{"formula": "Ga1 Mg1 N1 O1", "sg": "No. 29", "case": "(100) facet, 8.4-Å-thick slab", "xc": "DFT (r2SCAN)", "valence band maximum below the vacuum level [eV]": 5.16}
{"formula": "Ag2 Be1 S4 Sn1", "sg": "No. 82", "case": "(100) facet, 14.1-Å-thick slab", "xc": "DFT (LDA)", "valence band maximum below the vacuum level [eV]": 5.52}
{"formula": "Cd1 Na1 P1 S4", "sg": "No. 82", "case": "(100) facet, 12.8-Å-thick slab", "xc": "TASK", "valence band maximum below the vacuum level [eV]": 6.39}
{"formula": "Bi1 Ga1 O3", "sg": "No. 148", "case": "(11-20) facet, 10.3-Å-thick slab", "xc": "optPBE-vdW", "valence band maximum below the vacuum level [eV]": 6.22}
{"formula": "Al4 As2 P1 Sb1", "sg": "No. 121", "case": "(100) facet, 5.7-Å-thick slab", "xc": "PBEsol+D3(BJ)", "valence band maximum below the vacuum level [eV]": 5.49}
{"formula": "Cd2 Rb2 S1 Se2", "sg": "No. 12", "case": "(110) facet, 8.1-Å-thick slab", "xc": "r2SCAN+D3(BJ)-ATM", "valence band maximum below the vacuum level [eV]": 4.41}
{"formula": "As1 Cs1 H1", "sg": "No. 12", "case": "(010) facet, 8.5-Å-thick slab", "xc": "DFT (r2SCAN)", "valence band maximum below the vacuum level [eV]": 2.58}
{"formula": "Cd1 Pb2 S1 Te2", "sg": "No. 164", "case": "(11-20) facet, 13.0-Å-thick slab", "xc": "DFT-PBEsol", "remark": "doubtful: the cells may differ in a second way, such as a distortion that only some of them made, so their differences needn't come from the stated change", "valence band maximum below the vacuum level [eV]": 4.87}
{"formula": "Pb1 S1 Se1 Sn1", "sg": "No. 8", "case": "(010) facet, 18.8-Å-thick slab", "xc": "DFT (r2SCAN)", "valence band maximum below the vacuum level [eV]": 4.53}
{"formula": "Hf3Zr2Se10", "case": "sheet", "xc": "DFT-PBEsol", "valence band maximum below the vacuum level [eV]": 5.47}
{"formula": "Bi1 Ca2 F1", "sg": "No. 14", "case": "(001) facet, 10.3-Å-thick slab", "xc": "DFT (r2SCAN)", "valence band maximum below the vacuum level [eV]": 4.22}
{"formula": "scrutinyite (PbO2)", "case": "(010) facet, 11.9-Å-thick slab", "xc": "GAM", "valence band maximum below the vacuum level [eV]": 7.11}
{"formula": "K1 Rh1 Se2", "sg": "No. 166", "case": "(11-20) facet, 7.7-Å-thick slab", "xc": "hybrid DFT (HSE06)", "valence band maximum below the vacuum level [eV]": 4.13}
{"formula": "beta-NaFeO2-type MgSnN2", "case": "(100) facet, 14.8-Å-thick slab", "xc": "hybrid DFT (HSE06)", "valence band maximum below the vacuum level [eV]": 5.31}
{"formula": "K2CdCl4", "sg": "C2/m", "case": "(100) surface, 22.9 Å film", "xc": "HISS", "valence band maximum below the vacuum level [eV]": 7.46}
{"formula": "ordered PtS0.5Se1.5", "case": "neutral S on the Pt site (S_Pt) (next to 1 S and 5 Se) in a sheet, calculated in a cell of 24 atoms", "xc": "DFT (r2SCAN)", "valence band maximum below the vacuum level [eV]": 5.55}